crystal, symmetry, case, functional, remark, result
niobium subnitride (Nb2N), P-31m, interstitial tantalum (Ta_i) diffusion, r2SCAN meta-GGA, "not checked against measurements; a lower, disordered structure isn't counted", true interstitial energy above the ground-state configuration on a host lattice site 0.32 eV
short-circuited RuO2(100)/Hf0.5Zr0.5O2(001)/RuO2(100) capacitor with a polar Pca2_1 film and O-terminated electrodes, -, "8 cation planes thick, ordered alloy, rutile RuO2 strained to fit the film, abrupt single-domain model, polarization counted from cubic fluorite, with 1 O added for each outermost cation at its top interface, polarized toward the top interface", PBEsol on r2SCAN+rVV10 geometries, not checked against measurements; an energy is sensitive to spin; the reference film became distorted at an interface; includes any change in the interface's reconstruction, "uncorrected ΔE_ox (stoichiometric → oxidised interface, vs. O2 at 0 K) -0.25 eV per O added"
insertion reaction Nb(CH3)3Cl2 + SiF2 → Nb(SiF2CH3)(CH3)2Cl2 in the gas phase, -, -, CCSD(T)//ωB97X-D3(BJ), "the same calculation in ωB97M-V missed its lab check on activation energies; its basis overbinds saddles with such heavy atoms, so the barrier is probably too low", "enthalpy of activation at 298 K (singlet pathway, from separated reactants) -3.3 kJ/mol"
clean MgO(100) slab, -, "B atom (in B2H6; bonded to 3 H, and to O and 2 Mg of the surface) of reacted B2H6 (rearranged), coverage 0.71 × 10¹⁴ cm⁻²", r2SCAN on r2SCAN+rVV10 geometries, other products may be lower, "net Bader charge of the boron atom in the ground state 1.96 e; atoms-in-molecules (AIM) charge on B with the core vacancy present and its charge counted 0.51 e; ΔN_Bader of the adsorbate (core-hole state minus ground state, overestimates charge transfer) 0.49"
one H substituting for O in amorphous In-Al-Zn oxide (In:Al:Zn = 3:1:2), -, "+1 charge state, H–In bond lengths 1.84 Å and 1.93 Å, shortest H···O distance 2.62 Å", r2SCAN meta-GGA, a learned potential made the glass; this method's wavenumbers just missed their lab check, ω_max of H (harmonic) 1560 cm-1; H Bader charge -0.44 e
β-Si3N4(0001) with 6.0 NH2 and 6.0 NH per nm², -, "gain peak (mostly the scissor of NH2 bonded to Si; the lower in wavenumber of 2 such) in the infrared difference spectrum (after less before, reacting groups only, field normal to the surface, 20 cm-1 line width) of the step N-H* + HfBr4 → N-HfBr3* + HBr, 1.5 nm² cell", r2SCAN+rVV10, such values missed their lab check in r2SCAN+rVV10; the product may have lower forms, harmonic vibrational frequency 1561 cm-1
V_Al near the interfaces of Si3N4 on polar-terminated Al0.25Ga0.75N, -, "5.8 Å into the Al0.25Ga0.75N from interface 1, the metal face, (0001), of Al0.25Ga0.75N against Si3N4, at a site bonded to 4 N, Fermi level at the VBM of Al0.25Ga0.75N, against fcc Al", HSE06 hybrid DFT, one site in one model; a hybrid's energy for a metal is a doubtful reference; not checked against measurements, formation energy (q = 0) 9.69 eV; formation energy (q = -1) 11.19 eV; formation energy (q = -2) 13.07 eV; formation energy (q = -3) 15.40 eV
atomic F on the Ni/Si-terminated NiSi(010) surface, -, "axes b < a < c, the most weakly bound atom of an adsorbed layer of 10.4 F atoms/nm² (6 per cell), with the others left on the surface, most stable site", rev-vdW-DF2, "metastable, as a structure with a displaced host atom lies lower", max. host atom displacement (combined effect of all F in the cell) 1.06 angstrom; F-induced host strain energy (supercell total for all F atoms) 1.52 eV
polar orthorhombic (Pca21) ZrO2 with V on 3.12% of the cation sites and N on 1.56% of the anion sites, -, "stress-free, one quasi-random Zr31VO63N cell, single domain, axis 1 the long one and 3 along the polarization as counted from fluorite", DFT-LDA, not checked against measurements, elastic constant C44 80 GPa; elastic constant C55 75 GPa; elastic constant C66 122 GPa
"aminated monoclinic HfO2(001), with 3.8 bridging NH2 and 3.8 bridging OH per nm²", -, "surface O atom (bonded to 2 Hf; accepting an H bond from N; 0.9 Å below the adsorbate-free surface's top heavy atom) beside reacted Hf(NMe2)4 (turned into C8H25HfN4 (with H from the slab, on N and O)), coverage 0.95 per nm²", r2SCAN ΔSCF on r2SCAN+rVV10 geometries, "its lab check passed, but had no case like this; the surface is metastable, as it has a lower form; other products may be lower", binding energy E_b of the oxygen 1s level with respect to the vacuum level of the surface without adsorbates (calibrated to one measured line) 533.88 eV; O 1s CLS relative to the substrate component -0.83 eV; initial-state contribution to the substrate-referenced oxygen 1s binding-energy shift -0.74 eV; final-state contribution to the O 1s core-level shift relative to the substrate peak -0.09 eV
the transition state of the gas-phase ligand exchange Pt(CH3)3Cp + AlCl3 → Pt(CH3)2CpCl + Al(CH3)Cl2, -, singlet path, ωB97X-D3(BJ), -, modulus of the imaginary frequency ω‡ 140 cm-1; Hirshfeld partial charge summed over the first reactant's atoms 0.47 e
amorphous indium gallium oxide with an atomic In:Ga ratio of 1:1, -, "O atom (bonded to 2 In and 1 Ga; 3.16 Å from the defect) at an O vacancy (charge +2; the missing O was bonded to 4 In; nearest metals In at 2.1 Å, In at 2.2 Å, In at 2.2 Å, In at 2.2 Å and Ga at 3.4 Å)", LAK on r2SCAN geometries, such values missed their lab check; a learned potential made the glass, ¹⁷O QCC (C_Q) 5.06 MHz